Simulation summary

When a Ga atom (bonded to 4 O at 1.81 to 1.87 Å) (the lower in coupling of 2 such) in amorphous In-Ga-Zn-O (In:Ga:Zn = 2:2:1) (non-defective cell, melt-quench realization 3) is calculated with DFT (r2SCAN) (remark: such values missed their lab check; a learned potential made the glass), the NQCC C_Q for Ga-71 is -15.8 MHz and the asymmetry parameter η of the electric field gradient tensor is 0.83.
We ran LAK on r2SCAN geometries on a Ga atom (bonded to 5 O; 4.00 Å from the defect) at an O vacancy (charge 0; the missing O was bonded to 2 In and 2 Zn; nearest metals In at 1.3 Å, In at 1.8 Å, Zn at 2.3 Å, Zn at 2.7 Å and Ga at 3.5 Å) in amorphous In-Ga-Zn-O (In:Ga:Zn = 2:1:1) (remark: such values missed their lab check; a learned potential made the glass; includes a lasting rearrangement of the glass; the sign means little, as η is near 1) and found that its NQCC C_Q for Ga-71 is -19.1 MHz.